With PBEsol ΔSCF on r2SCAN+rVV10 geometries, we obtain for a P atom (bonded to N and 2 Ta of the surface) of reacted PCl3 (split into P (on N and Ta) and 3 × Cl (on Ta)) on clean (100) facet of the cubic polymorph of TaN (distorted structure) (coverage 0.65 per nm²) (remark: its lab check passed, but had no case like this; the thin slab distorts; the surface is metastable, as it has a lower form; the slab is probably too thin, so it may be 0.4 eV off; other products may be lower) a P 2p3/2 binding energy (referenced to the Fermi level, calibrated to one measured line) of 129.13 eV.
With RPBE ΔSCF on r2SCAN+rVV10 geometries, we obtain for a P atom (bonded to 3 Co of the surface) of reacted PCl3 (split into P (on Co) and 3 × Cl (on Co)) on bare Co(0001) (coverage 1.19 per nm²) (remark: its lab check passed, but had no case like this; other products may be lower) a P 2p3/2 binding energy (referenced to the Fermi level, calibrated to one measured line) of 128.02 eV.